Q: What does DFT (PBEsol) give for Hf₂SnC MAX phase (remark: without LO-TO splitting)?
A: The highest phonon wavenumber at q = 0 (without LO–TO splitting) is 598 1/cm.

Task: estimate the DFT (PBEsol) result for Lu2WO6 [I-42m] (remark: without LO-TO splitting).
Answer: highest phonon wavenumber at q = 0 (without LO–TO splitting) 979 1/cm

Task: estimate the DFT (PBEsol) result for Nb3CuAu2Zn6 [Cmmm] (-1.2% uniaxial strain along [010]) (remark: without LO-TO splitting).
Answer: highest phonon wavenumber at q = 0 (without LO–TO splitting) 238 1/cm

Task: estimate the SevenNet-l3i5 (machine-learned potential) result for Hf1 Mg1 Pt1 Zn1 [F-43m, #216] (at 15 GPa) (remark: without LO-TO splitting).
Answer: highest phonon wavenumber at q = 0 (without LO–TO splitting) 326 1/cm

Q: What does GFN1-xTB (tight binding) give for ordered Si₀.₅Ge₀.₁₂₅Sn₀.₃₇₅ [Pmm2, #25] (at 0.5 GPa) (remark: without LO-TO splitting)?
A: The highest phonon wavenumber at q = 0 (without LO–TO splitting) is 482 1/cm.

Task: estimate the PET-OMAD-S (machine-learned potential) result for Al2 As1 B3 N4 [Imm2, #44] (remark: without LO-TO splitting).
Answer: highest phonon wavenumber at q = 0 (without LO–TO splitting) 972 1/cm

Q: What does PET-OMat-S (machine-learned potential) give for Ta2CuRuNi2Ga2 [C222] (remark: without LO-TO splitting)?
A: The highest phonon wavenumber at q = 0 (without LO–TO splitting) is 239 1/cm.

Q: What does r2SCAN+D3(BJ) give for Cs6 O1 Po2 [P-3m1, #164] (remark: without LO-TO splitting)?
A: The highest phonon wavenumber at q = 0 (without LO–TO splitting) is 218 1/cm.

Task: estimate the SevenNet-0 (machine-learned potential) result for Sb3GaP4 [Pm] (remark: without LO-TO splitting).
Answer: highest phonon wavenumber at q = 0 (without LO–TO splitting) 326 1/cm

Task: estimate the rVV10 result for Se2 Te1 [C2, #5] (+0.8% uniaxial strain along [010]) (remark: doubtful: it relaxed to a cell whose proportions differ from the given one's by over 8%; without LO-TO splitting).
Answer: highest phonon wavenumber at q = 0 (without LO–TO splitting) 167 1/cm

Task: estimate the r2SCAN meta-GGA result for Pd1 Pt3 S4 [C2/m, #12] (remark: without LO-TO splitting).
Answer: highest phonon wavenumber at q = 0 (without LO–TO splitting) 367 1/cm

Q: What does PET-OMat-S (machine-learned potential) give for Ag1 C4 K3 N4 [R3c, #161] (remark: without LO-TO splitting)?
A: The highest phonon wavenumber at q = 0 (without LO–TO splitting) is 2136 1/cm.